Computed values

r2SCAN+rVV10 gives the reaction [C2H3O2]* + Ta(NMe2)5 → NMe2* + [C2H3O2]Ta(NMe2)4 (Ta(NMe2)5 = pentakis(dimethylamido)tantalum) at a full inhibitor layer of acetic acid (bound by AcOH + OH* → C2H3O2* + H2O; 3.4 per nm²), less one molecule per cell, on non-crystalline SiO2 with 4.1 surface OH groups per square nanometer (simulation cell cross-section 1.45 nm²) (remark: an unconfirmed saddle; one patch of a glass that a learned potential made; the slab has a lower form) a reacting Ta-O distance at the transition state of 2.14 Å, a reacting N-Si distance at the transition state of 1.84 Å, a reacting Ta-N distance at the transition state of 2.44 Å and a reacting O-Si distance at the transition state of 2.43 Å.